compound  case  method  remark  result
CsCl-type RuSi(110) (Ru/Si-terminated) with an atomic N adlayer  surface cell area 0.97 nm²  r2SCAN+rVV10//rev-vdW-DF2  not checked against measurements; the surface itself rearranges; lies above a mixture of thinner and denser layers in rev-vdW-DF2  integral formation energy per adsorbate at 10.3 nm⁻², referred to gaseous N$_2$ -0.06 eV; integral formation energy per adsorbate at 13.4 nm⁻², referred to gaseous N$_2$ 0.04 eV
atomic bromine adsorbed as a layer on Hf/N-terminated HfN(100)  surface cell area 1.03 nm²  rev-vdW-DF2  not checked against measurements; lies above a mixture of thinner and denser layers in rev-vdW-DF2; the program warned about an electronic state  integral formation energy per adsorbate at 6.8 nm⁻², referred to gaseous Br$_2$ -2.64 eV
C adatom layer on the (211) face of iridium  surface cell area 1.09 nm²  rev-vdW-DF2  -  adlayer formation energy per adsorbate at 0.9/nm², with gaseous CH$_4$ and H$_2$ as reference states 1.27 eV; adlayer formation energy per adsorbate at 3.7/nm², with gaseous CH$_4$ and H$_2$ as reference states 1.44 eV; adlayer formation energy per adsorbate at 5.5/nm², with gaseous CH$_4$ and H$_2$ as reference states 1.60 eV
Al/Ni-terminated NiAl(110) bearing a Cp adlayer  surface cell area 0.94 nm²  optB88-vdW//rev-vdW-DF2  not checked against measurements; a forced packing, past saturation  adlayer formation energy per adsorbate at 6.4/nm², with gaseous CH$_4$ and H$_2$ as reference states 6.84 eV
adsorbed CH$_3$C layer on N-terminated ε-phase TaN(10$\bar{1}$1)  surface cell area 1.12 nm²  RPBE//rev-vdW-DF2  not checked against measurements; the surface itself rearranges; at best metastable in rev-vdW-DF2; lies above a mixture of thinner and denser layers in rev-vdW-DF2  adlayer formation energy per adsorbate at 8.9/nm², with gaseous CH$_4$ and H$_2$ as reference states 3.05 eV
layer of Ru adatoms on the Ru(10$\bar{1}$5) surface  surface cell area 1.35 nm²  rev-vdW-DF2  not checked against measurements  integral formation energy per adsorbate at 0.7 nm⁻², Ru(s) reference 0.42 eV; integral formation energy per adsorbate at 5.9 nm⁻², Ru(s) reference 0.04 eV; integral formation energy per adsorbate at 8.9 nm⁻², Ru(s) reference 0.03 eV; integral formation energy per adsorbate at 17.7 nm⁻², Ru(s) reference 0.03 eV
oxygen adatom layer on the silicon-terminated NiSi$_2$(111) surface  surface cell area 1.15 nm²  RPBE//rev-vdW-DF2  not checked against measurements  integral formation energy per adsorbate at 0.9 nm⁻², referred to gaseous O$_2$ -2.25 eV
molybdenum (111) surface with adsorbed CHC  surface cell area 1.2 nm²  rev-vdW-DF2  -  adlayer formation energy per adsorbate at 10.0/nm², with gaseous CH$_4$ and H$_2$ as reference states 2.32 eV
layer of surface-bound Zr atoms on (021)-oriented ZrSi$_2$ with silicon termination (unit cell with c < a < b)  surface cell area 0.92 nm²  RPBE//rev-vdW-DF2  not checked against measurements; at best metastable in rev-vdW-DF2; lies above a mixture of thinner and denser layers in rev-vdW-DF2  integral formation energy per adsorbate at 2.2 nm⁻², Zr(s) reference -0.24 eV
NH$_2$ adlayer on Si-terminated MnP-type RhSi(011) (b < a < c)  surface cell area 1.58 nm²  rev-vdW-DF2  not checked against measurements; the surface itself rearranges; at best metastable in rev-vdW-DF2; may be far too high, as forms that rebuild the surface were set aside  adlayer formation energy per adsorbate at 15.2/nm², with gaseous NH$_3$ and H$_2$ as reference states 0.05 eV
nickel (111) surface with adsorbed CHC  surface cell area 0.85 nm²  RPBE//rev-vdW-DF2  not checked against measurements; the surface itself rearranges  adlayer formation energy per adsorbate at 8.3/nm², with gaseous CH$_4$ and H$_2$ as reference states 3.91 eV; adlayer formation energy per adsorbate at 9.4/nm², with gaseous CH$_4$ and H$_2$ as reference states 4.31 eV
an adlayer of (CH3)3CN on Si-terminated TaSi2(10-12)  2.04 nm² cell  RPBE//rev-vdW-DF2  not checked against measurements  coverage-dependent average formation energy per adsorbate, θ = 3.9 nm⁻², relative to CH$_4$, NH$_3$ and H$_2$ in the gas phase 4.33 eV